Simulation summary

According to r2SCAN+rVV10, a T-phase (P42/nmc) Hf0.5Zr0.5O2 (100) film with 8 layers of metal ions and vacuum on both sides (indexing cell 3.6 × 3.6 × 5.2 Å, Hf–Zr alternating-plane order, faces terminated with 1 × (2 N in place of 3 O) each per 37 Å² cell) (remark: not checked against measurements; it may have no barrier to the lower form; only metastable) has a cation layer 7–8 spacing change vs. bulk (layer 1 on the higher-E_vac side) of -22.4 %.